Computed values

crystal; space group; case; method; remark; defect formation enthalpy ΔHf [eV]
C15 Laves phase BaPd2; Fd-3m; neutral Ba vacancy, 24-atom cell, Pd-rich; r2SCAN meta-GGA; -; -0.26
WMoS2Se2; Cm; neutral S-on-W antisite, 36-atom cell, from the pure elements; r2SCAN+rVV10; doubtful: it includes the strain energy of another functional's geometry; 6.30
AuCu3; P-6m2; neutral Au vacancy, 36-atom cell, Au-rich; DFT (PBE); doubtful: it includes the strain energy of another functional's geometry; -0.30
orthorhombic ZrSiS (zirconium silicon sulfide); Cmme; neutral Zr vacancy defect, (110) biaxial strain ε = +1.6%, 24-atom cell, relative to the pure elements; MACE-MPA-0 (machine-learned potential); -; 4.16